a-InGaZnO (In:Ga:Zn = 2:1:1), O atom (bonded to 1 In, 2 Ga and 1 Zn; 2.73 Å from the defect) at interstitial H (charge -1; as H on metal; nearest metals Ga at 1.6 Å, In at 2.6 Å, Ga at 2.7 Å, Zn at 2.7 Å and Ga at 2.8 Å) / r2SCAN meta-GGA (remark: such values missed their lab check; a learned potential made the glass; usually not the lowest form at this charge) / quadrupole coupling C_Q of ¹⁷O -1.72 MHz / field-gradient asymmetry η 0.79
amorphous In-Ga-Zn oxide (In:Ga:Zn = 4:1:1), O atom (bonded to 1 In and 3 Zn; 3.06 Å from the defect) at interstitial H (charge -1; as H on metal; nearest metals Zn at 1.7 Å, In at 1.9 Å, In at 3.1 Å, Zn at 3.2 Å and In at 3.2 Å) / r2SCAN meta-GGA (remark: such values missed their lab check; a learned potential made the glass; usually not the lowest form at this charge) / quadrupole coupling C_Q of ¹⁷O -1.39 MHz / field-gradient asymmetry η 0.69
a-InGaZnO (In:Ga:Zn = 1:3:6), O atom (bonded to 3 Zn; 2.77 Å from the defect) at an O vacancy holding one H (charge -1; as H on metal; the missing O was bonded to 1 Ga and 3 Zn; nearest metals Zn at 1.5 Å, Ga at 1.7 Å, Zn at 2.0 Å, Zn at 2.3 Å and Ga at 3.5 Å) / LAK on r2SCAN geometries (remark: such values missed their lab check; a learned potential made the glass; metals trap two of the electrons, and in HSE06 such forms are almost never as stable as charge +1) / quadrupole coupling C_Q of ¹⁷O 4.24 MHz
a-InGaZnO (In:Ga:Zn = 1:2:1), O atom (bonded to 2 Ga and 1 Zn; 2.82 Å from the defect) at an O vacancy holding two H (charge +2; as one H on metal and a hydroxyl; the missing O was bonded to 2 Ga and 1 Zn; nearest metals Ga at 1.6 Å, Zn at 2.7 Å, Ga at 2.8 Å, Ga at 2.8 Å and Ga at 3.1 Å) / r2SCAN meta-GGA (remark: such values missed their lab check; a learned potential made the glass) / quadrupole coupling C_Q of ¹⁷O 5.90 MHz / field-gradient asymmetry η 0.43
amorphous Ga-Zn oxide (Ga:Zn = 1:1), O atom (bonded to 1 Ga and 2 Zn at 1.82 to 2.00 Å), defect-free, quenched sample 8 / HSE06 on r2SCAN geometries (remark: such values missed their lab check; a learned potential made the glass) / quadrupole coupling C_Q of ¹⁷O 5.67 MHz
amorphous In-Zn-O with In:Zn = 2:1, O atom (bonded to 2 In and 1 Zn; 3.23 Å from the defect) at interstitial H (charge -1; as H on metal; nearest metals In at 1.8 Å, Zn at 2.2 Å, Zn at 2.5 Å, In at 2.7 Å and In at 3.0 Å) / LAK on r2SCAN geometries (remark: such values missed their lab check; a learned potential made the glass; usually not the lowest form at this charge; includes a lasting rearrangement of the glass) / quadrupole coupling C_Q of ¹⁷O 4.61 MHz
amorphous In-Ga-Zn oxide (In:Ga:Zn = 1:4:1), O atom (bonded to 2 In and 1 Ga at 1.89 to 2.16 Å), defect-free, quenched sample 4 / HSE06 on r2SCAN geometries (remark: such values missed their lab check; a learned potential made the glass) / quadrupole coupling C_Q of ¹⁷O 5.36 MHz
Ga2O3 in the amorphous state, O atom (bonded to 3 Ga; 3.43 Å from the defect) at interstitial H (charge -1; as a hydroxyl; nearest metals Ga at 2.4 Å, Ga at 2.4 Å, Ga at 2.9 Å, Ga at 3.3 Å and Ga at 3.4 Å) / HSE06 on r2SCAN geometries (remark: such values missed their lab check; a learned potential made the glass; metals trap two of the electrons; includes a lasting rearrangement of the glass) / quadrupole coupling C_Q of ¹⁷O 5.70 MHz
amorphous Ga-Zn-O with Ga:Zn = 2:1, O atom (neighbours Ga at 1.87 Å (which has 4 O), Ga at 1.89 Å (4 O), Ga at 2.04 Å (5 O); 3.32 Å from the defect) at an O vacancy with one H 2.5 Å away (charge -1; as H on metal; the missing O was bonded to 2 Ga and 2 Zn; the metals nearest to the vacant site are Zn at 1.6 Å, Ga at 2.1 Å, Ga at 2.2 Å, Zn at 2.4 Å and Ga at 3.6 Å) / HSE06 on r2SCAN geometries (remark: such values missed their lab check; a learned potential made the glass; metals trap two of the electrons) / quadrupole coupling C_Q of ¹⁷O 5.73 MHz / field-gradient asymmetry η 0.12
a-InGaZnO (In:Ga:Zn = 1:1:2), O atom (bonded to 1 In, 1 Ga and 2 Zn; to 1 Ga and 2 Zn without the defect; 1.99 Å from the defect) at an O vacancy (charge +2; the missing O was bonded to 2 In and 2 Zn; nearest metals Zn at 1.8 Å, In at 2.3 Å, In at 2.3 Å, Zn at 2.8 Å and Ga at 3.3 Å) / HSE06 on r2SCAN geometries (remark: such values missed their lab check; a learned potential made the glass) / quadrupole coupling C_Q of ¹⁷O -3.99 MHz
amorphous In-Zn-O with In:Zn = 1:5, O atom (bonded to 1 In and 3 Zn; 3.83 Å from the defect) at interstitial H (charge +1; as a hydroxyl; nearest metals Zn at 2.4 Å, Zn at 2.4 Å, Zn at 2.5 Å, Zn at 2.6 Å and Zn at 2.7 Å) / HSE06 on r2SCAN geometries (remark: such values missed their lab check; a learned potential made the glass; includes a lasting rearrangement of the glass; the sign means little, as η is near 1) / quadrupole coupling C_Q of ¹⁷O -2.91 MHz
amorphous In-Ga-O with In:Ga = 1:5, O atom (bonded to 3 Ga; 3.61 Å from the defect) at an O vacancy holding one H (charge +1; as H on metal; the missing O was bonded to 1 In and 2 Ga; nearest metals Ga at 2.0 Å, In at 2.1 Å, Ga at 3.0 Å, Ga at 3.1 Å and Ga at 3.6 Å) / HSE06 on r2SCAN geometries (remark: such values missed their lab check; a learned potential made the glass) / quadrupole coupling C_Q of ¹⁷O 5.67 MHz
amorphous In-Ga-O with In:Ga = 3:1, O atom (bonded to 2 In and 2 Ga; 3.93 Å from the defect) at an O vacancy (charge 0; the missing O was bonded to 4 In; nearest metals In at 1.8 Å, In at 2.0 Å, In at 2.4 Å, In at 2.6 Å and In at 3.3 Å) / HSE06 on r2SCAN geometries (remark: such values missed their lab check; a learned potential made the glass; it may ionize in a larger cell) / quadrupole coupling C_Q of ¹⁷O 3.24 MHz
amorphous In2O3, O atom (bonded to 3 In at 2.04 to 2.18 Å), defect-free, quenched sample 7 / r2SCAN meta-GGA (remark: such values missed their lab check; a learned potential made the glass) / quadrupole coupling C_Q of ¹⁷O 4.33 MHz / field-gradient asymmetry η 0.61
amorphous In-Zn-O with In:Zn = 1:2, O atom (bonded to 1 In and 3 Zn; 2.79 Å from the defect) at an O vacancy with one H 2.9 Å away (charge -1; as H on metal; the missing O was bonded to 4 Zn; the metals nearest to the vacant site are Zn at 1.5 Å, Zn at 1.6 Å, Zn at 1.8 Å, Zn at 2.3 Å and Zn at 3.2 Å) / LAK on r2SCAN geometries (remark: such values missed their lab check; a learned potential made the glass; it may ionize in a larger cell; metals trap two of the electrons, and in HSE06 such forms are almost never as stable as charge +1) / quadrupole coupling C_Q of ¹⁷O 1.62 MHz
amorphous Ga-Zn-O with Ga:Zn = 5:1, O atom (bonded to 3 Ga; 3.12 Å from the defect) at an O vacancy (charge 0; the missing O was bonded to 3 Ga and 1 Zn; nearest metals Ga at 1.6 Å, Ga at 1.8 Å, Ga at 2.1 Å, Zn at 2.7 Å and Ga at 3.5 Å) / HSE06 on r2SCAN geometries (remark: such values missed their lab check; a learned potential made the glass) / quadrupole coupling C_Q of ¹⁷O 5.59 MHz